HSE06 run on W2B (I4/mcm), r2SCAN-relaxed structure (remark: the lattice has imaginary phonons at 295 K in one or more functionals) finished: ballistic conductance per unit area across the (001) plane = 0.898 ×10¹⁵ S/m², ballistic conductance per unit area across the (100) plane = 0.763 ×10¹⁵ S/m², ballistic conductance per unit area across the (110) plane = 0.822 ×10¹⁵ S/m², ballistic conductance per unit area across the (101) plane = 0.857 ×10¹⁵ S/m², ballistic conductance per unit area across the (111) plane = 0.849 ×10¹⁵ S/m²